Simulation summary

r²SCAN predicts that the (21-30) surface of hcp Hf (P63/mmc) has a surface energy σ of 2.08 J/m^2.
r²SCAN predicts that Ga3In28BiO48 (P-1, no. 2) has a mass density of 7.09 g/cc, a decomposition energy ΔEd (compound minus competing phases) of 24 meV atom⁻¹ and a cohesive energy (E_coh) of 4.51 eV atom⁻¹.
r²SCAN gives the (100) Fe4Si surface (I4/m, no. 87) an electron work function of 4.06 eV.
r²SCAN+rVV10 predicts that the (101) Ag3SiTe4 surface (I-42m, no. 121) has a surface energy σ of 0.39 J/m^2.
r²SCAN predicts that the (010) Cs10As2S8ICl3 surface (Cm, no. 8) has a surface energy σ of 0.35 J/m^2.
r²SCAN predicts that the (311) ordered Zr1.5Ti0.5Cu surface (Fd-3m, no. 227) has a surface energy σ of 1.89 J/m^2.
r²SCAN+rVV10 predicts that K2Y2Bi2S (I4/mmm) has an average volume per atom of 35.0 Å³ per atom.
r²SCAN gives Er6CsCI12 (R-3, no. 148) a bulk modulus of 17 GPa.
r²SCAN+U predicts that Ti2MnCaO6 (P42mc, no. 105) has an E_f of -3.13 eV atom⁻¹.
r²SCAN gives Y2Ge2O7 (P21/c, no. 14) a magnetic moment of 0.00 Bohr magnetons per atom.
r²SCAN+rVV10 gives the (211) ordered In0.75Ga0.25Sb surface (I-42m, no. 121) a surface energy σ of 0.66 J/m^2.
RPBE gives the (10-12) Ni5P4 surface (P63mc, no. 186) an adsorption energy of atomic carbon at the GGA-RPBE level of 2.636 eV, an adsorption energy of CH3 calculated with the RPBE functional of 0.29 eV and a RPBE adsorption energy difference ΔE_C − ΔE_CH3 of 2.35 eV.
r²SCAN gives HgCdO2 (I-42d) an E_f of -0.69 eV atom⁻¹.
r²SCAN gives Sn7Ag24Pd (Imm2, no. 44) a mass density of 9.88 g/cc, a decomposition energy ΔEd (compound minus competing phases) of 43 meV atom⁻¹, a cohesive energy (E_coh) of 2.98 eV atom⁻¹ and a Fermi-level density of states of 0.26 per eV per atom.
r²SCAN+rVV10 predicts that AuY2Te (Cmcm, no. 63) has a magnetic moment of 0.00 Bohr magnetons per atom.
r²SCAN gives Y5Ni2 (C2/c) a magnetic moment of 0.00 Bohr magnetons per atom.